Within r2SCAN meta-GGA, LiVO₅Te in P2₁2₁2₁, no. 19 is found to have a largest Pockels coefficient of 6.82 pm/V, a largest n3r of 62.0 pm/V and a largest n3r over the permittivity along the field of 3.68 pm/V.
strontium hexahydroxocuprate(II) in P2₁/c, no. 14 was studied in r2SCAN meta-GGA, where its energy above hull equals 0.0 meV/atom, its cohesive energy equals 4.22 eV/atom and its density equals 3.98 g/cm³.
Electrons in Ba2La2O5 in Pnma was studied in HSE06 + SOC, where its Seebeck coefficient at 900 K (doping 1e+18 per cm³) equals -551 μV/K, its Seebeck coefficient at 900 K (doping 1e+19 per cm³) equals -354 μV/K and its Seebeck coefficient at 900 K (doping 1e+20 per cm³) equals -169 μV/K.
silver aluminium selenide in P-4m2, no. 115 was studied in r²SCAN+rVV10 and r²SCAN, where its elastic constant (C11) equals 99.2 GPa, its elastic constant (C12) equals 32.1 GPa, its elastic constant (C13) equals 54.0 GPa, its elastic constant (C33) equals 88.6 GPa, its elastic constant (C44) equals 17.1 GPa and its elastic constant (C66) equals 8.1 GPa.